* CaZnO2 [P-6m2]: DFT-PBE average electron effective mass 0.19 m0
* CdZn2S2Te [Imm2], on the lattice of MgZn2S2Te: r2SCAN+D3(BJ) average electron effective mass 0.14 m0
* hexagonal HfGaN₂F [No. 187]: r2SCAN+rVV10 average electron effective mass 0.24 m0
* cubic TaK₂SbO₆ [No. 225]: DFT-PBE average electron effective mass 0.34 m0
* trigonal Sn₂TiSiO₈ [No. 156], under 4 GPa: PBE+U average electron effective mass 0.84 m0
* zirconium tin oxide ZrSnO₄, two-dimensional structure: DFT (LDA) average electron effective mass 0.36 m0
* anhydrite (CaSO₄) [No. 63], (001) plane strained biaxially by -0.8%: DFT-r2SCAN average electron effective mass 0.52 m0
* monoclinic GaCuSSe [No. 9], +2.4% biaxial (100) strain at constant perpendicular cell length: AM05+U average electron effective mass 0.12 m0